{"compound": "reaction Mo((CH3)3CN)2(N(CH3)2)2* → Mo((CH3)3CN)2(CH3NCH2)(N(CH3)2)* + H* on Mo(110)", "method": "harmonic transition-state theory on optB88-vdW//rev-vdW-DF2", "remark": "the same calculation in rev-vdW-DF2 missed its lab check on barriers", "log10(kf/s⁻¹) at 200 °C": 9.2, "log10(kf/s⁻¹) at 300 °C": 9.8, "log10(kf/s⁻¹) at 400 °C": 10.3, "log10(k_rev/s⁻¹) at 300 °C, per site at unit coverages": 0.4, "log10 of the reactive uptake coefficient per gas-surface collision at T = 300 °C": 0.0}
{"compound": "loss of one H atom from adsorbed CH3C(C)CHCCH3 to the Ru(0001) surface, leaving CH3C(C)CHCCH2* and H*", "method": "harmonic transition-state theory on r2SCAN+rVV10//rev-vdW-DF2", "remark": "the same calculation in rev-vdW-DF2 missed its lab check on barriers", "log10(kf/s⁻¹) at 200 °C": 10.4, "log10(kf/s⁻¹) at 300 °C": 10.9, "log10(kf/s⁻¹) at 400 °C": 11.3, "log10(k_rev/s⁻¹) at 300 °C, per site at unit coverages": 7.3}